Simulation summary

Calculations on AgBi2O2I3 (P21/m) with r2SCAN+rVV10 yield a calculated density of 7.18 g/cm3, an E_compound − E_competing phases of 39 meV/atom, a cohesive energy E_c of 3.14 eV atom⁻¹ and a density of states at the Fermi energy of 0.04 per eV per atom.